Computed values

Formula; Space group; Theory; Remark; in-plane Drude plasma frequency [eV]; Drude plasma energy ħω_p along the c axis [eV]
calcium aluminum germanide CaAl2Ge2; #164; DFT-PBEsol; doubtful; 2.227; 1.533